Calculated properties

When In2AuAlSb4 in P-4m2 is calculated with PBE, the density is 5.891 g cm⁻³, the average distance from each atom to its closest neighbor is 2.749 Å, the cell parameter a is 4.508 Å, the unit-cell edge length c is 13.05 Å and the ⟨d⟩ from the Au site to its 4 NNs is 2.714 Å.

We ran PBE on Hf2P2S in #164 and found that its density is 7.793 g cm⁻³, its average distance from each atom to its closest neighbor is 2.598 Å, its cell parameter a is 3.913 Å, its unit-cell edge length c is 7.246 Å and its ⟨d⟩ from the P site to its 4 NNs is 2.570 Å.

We ran r²SCAN on Ba2SrZr3O9 in #123 and found that its density is 5.879 g cm⁻³, its average distance from each atom to its closest neighbor is 2.259 Å, its cell parameter a is 4.188 Å, its unit-cell edge length c is 12.56 Å and its ⟨d⟩ from the Zr site to its 6 NNs is 2.094 Å.

When PbTe in #63 is calculated with rev-vdW-DF2, the density is 8.189 g cm⁻³, the average distance from each atom to its closest neighbor is 3.042 Å, the cell parameter a is 4.524 Å, the lattice parameter b is 12.66 Å, the unit-cell edge length c is 4.741 Å and the ⟨d⟩ from the Te site to its 5 NNs is 3.230 Å. In the lab, PbTe (Fm-3m) shows a density of 8.16 g/cm³ (given as specific gravity).

We ran PBEsol on Cd3Hg2Se5 in I-4m2 and found that its density is 6.590 g cm⁻³, its average distance from each atom to its closest neighbor is 2.645 Å, its cell parameter a is 4.328 Å, its unit-cell edge length c is 30.48 Å and its ⟨d⟩ from the Se site to its 4 NNs is 2.647 Å.

When TaTiV2O8 in Cm is calculated with PBEsol, the density is 5.297 g cm⁻³, the average distance from each atom to its closest neighbor is 1.864 Å, the cell parameter a is 12.32 Å, the lattice parameter b is 3.790 Å, the unit-cell edge length c is 6.453 Å and the conventional-cell β is 107.4 deg.

When Mn3FePt12 in #123 is calculated with LDA, the density is 18.71 g cm⁻³, the average distance from each atom to its closest neighbor is 2.712 Å, the cell parameter a is 3.844 Å, the unit-cell edge length c is 15.39 Å and the ⟨d⟩ from the Pt site to its 12 NNs is 2.719 Å.

We ran PBE on MgLaHg2 in #225 (+1% uniaxial deformation along [110]) and found that its density is 9.054 g cm⁻³, its average distance from each atom to its closest neighbor is 3.210 Å, its min. La–1NN distance is 3.223 Å, its longest La–neighbour distance in the first coordination sphere is 3.232 Å and its mean lateral strain ε_lat is -0.331 %.